Computed values

a-SiO$_{2}$ with an OH site density of 4.1 sites/nm², reaction O-H* + MoCl5 → O-MoCl4* + HCl at a full inhibitor layer of 2,2,6,6-tetramethyl-3,5-heptanedione (enol) (bound by Hthd + OH* → C11H19O2* + H2O; 1.4 per nm²), 1.45 nm² cell / HSE06-D3(BJ)//r2SCAN+rVV10 (remark: not checked against measurements; one patch of a glass that a learned potential made; the reference layer relaxed to a lower form; the slab has a lower form) / transition-state energy (relative to the separated reactants) 0.38 eV / activation barrier (from the adsorbed state) 1.18 eV / shift of the transition-state energy by the inhibitor (inhibited less uninhibited surface, each at its best site) 0.88 eV / reaction energy (from the separated reactants to the adsorbed products) 0.31 eV / reaction energy (from the separated reactants to the separated products) 0.32 eV
bare Ru(0001) slab, reaction Ru(EtCp)(NC4H4) → C11H12NRu* + H* (by C-H scission; Ru(EtCp)(NC4H4) = (ethylcyclopentadienyl)(pyrrolyl)ruthenium) at a full inhibitor layer of acetic acid (bound by AcOH → C2H3O2* + ½ H2; 7.6 per nm²), 1.57 nm² cell / r2SCAN+rVV10 (remark: not checked against measurements; an inhibitor lifts off the surface, over an unknown barrier; from a constrained structure, not a true saddle; includes a rearrangement of the surface; the inhibitors move aside, over an unknown barrier) / transition-state energy (relative to the separated reactants) 5.87 eV / activation barrier (from the adsorbed state) 6.41 eV / shift of the transition-state energy by the inhibitor (inhibited less uninhibited surface, each at its best site) 9.32 eV
bare W(110) slab, reaction [CHO2]* + MoCl5 → Cl* + [CHO2]MoCl4* at a full inhibitor layer of HCOOH (bound by HCOOH → CHO2* + ½ H2; 7.4 per nm²), less one molecule per cell,, 1.48 nm² cell / r2SCAN+rVV10 (remark: not checked against measurements) / transition-state energy (relative to the separated reactants) -1.15 eV / activation barrier (from the adsorbed state) 1.16 eV / reaction energy (from the separated reactants to the adsorbed products) -1.95 eV
amorphous Al2O3 with 7.2 OH per nm², reaction Mo(CO)6 → Mo(CO)5* + CO at a full inhibitor layer of trichloro(propyl)silane (bound by Si(nPr)Cl3 + H* → SiC3H7Cl2* + HCl; 2.7 per nm²), less one molecule per cell,, 1.11 nm² cell / r2SCAN+rVV10 (remark: not checked against measurements; an unconfirmed saddle; one patch of a glass that a learned potential made; the slab has a lower form) / transition-state energy (relative to the separated reactants) 0.67 eV / activation barrier (from the adsorbed state) 1.50 eV